*CH3CH(CH3)NCCHN → *CH3C(CH3)NCCHN + *H on the Co/Si-terminated CoSi(100) facet
functional: RPBE//rev-vdW-DF2
forward activation barrier from the adsorbed reactant: 1.20 eV